Task: estimate the r²SCAN+rVV10 result for rhombohedral CdGeBr$_6$ (R-3).
Answer: energy of formation -0.85 eV per atom

Task: estimate the SCAN result for AuNi3 (Pm-3m).
Answer: theoretical band gap 0.00 eV

Task: estimate the DFT (LDA) result for Ba3SiSe2S2O (Cm).
Answer: energy of formation -2.08 eV per atom

Q: What does DFT-PBEsol give for rhombohedral PbSi$_3$CGe$_3$ (R3m)?
A: The lowest optical phonon at the zone centre (negative if imaginary) is 48.50 cm⁻¹.

Task: estimate the MS-B86bl result for orthorhombic Ru$_3$WO$_8$ (Immm) (remark: doubtful: it includes the strain energy of another functional's geometry).
Answer: energy of formation -1.12 eV per atom

Q: What does TPSSh give for tetragonal Na$_2$CaMgAs$_2$ (P-4m2)?
A: The theoretical smallest direct gap is 1.717 eV.

Task: estimate the PET-OMat-S (machine-learned potential) result for rhombohedral In$_7$P$_2$As$_2$Sb$_3$ (R3m) (+2.4% uniaxial strain parallel to [0001]).
Answer: volume 32.0 Å³ per atom

Task: estimate the DFT-PBEsol result for orthorhombic Al$_2$ZrO$_5$ (Cmcm) (remark: doubtful: two programs disagree under PBEsol).
Answer: static permittivity 35.7

Q: What does DFT-HSE06 give for rhombohedral Al$_3$B$_2$P$_3$As$_2$ (R3m) (-0.75% isotropic strain within the (0001) plane) (remark: without LO-TO splitting)?
A: The top optical phonon is 759 cm⁻¹.

Q: What does GFN1-xTB (tight binding) give for 1T-niobium disulphide?
A: The density of states within about 0.4 eV of the Fermi level is 0.934 states/eV per atom.

Q: What does DFT (LDA) give for ScPt3Al2 (P4/mmm)?
A: The energy of formation is -1.09 eV per atom.

Task: estimate the r²SCAN+D3(BJ) result for tetragonal ZrTiPt$_2$Si$_2$ (P-4m2) (-0.8% isotropic strain within the (100) plane).
Answer: static permittivity 20.1